Q: What does r2SCAN meta-GGA give for ruthenium monosilicide in Pm3̄m, no. 221 (in shear on (123) along [11-1], other stresses relaxed) (remark: past the first instability in r2SCAN)?
A: The distance between the Ru-Si neighbours that the load stretches most (at 14% shear strain) is 2.749 Å, the distance between the Ru-Si neighbours that the load stretches most (at 17.5% shear strain) is 2.821 Å, the distance between the Ru-Si neighbours that the load stretches most (at 21% shear strain) is 2.895 Å, the distance between the Ru-Si neighbours that the load stretches most (at 24.5% shear strain) is 2.972 Å and the distance between the Ru-Si neighbours that the load stretches most (at 28% shear strain) is 3.045 Å.